Computed values

When V2OCl2 [P-6m2, No. 187] is calculated with r2SCAN+rVV10, the formation energy per atom is -1.8 eV/atom.
We ran DFT-r2SCAN on MoHfSi [Pnma, No. 62] and found that its D_calc is 10.18 g/cm3, its energy of cohesion is 6.29 eV/atom and its electronic density of states at the Fermi level N(EF) is 0.38 per eV per atom.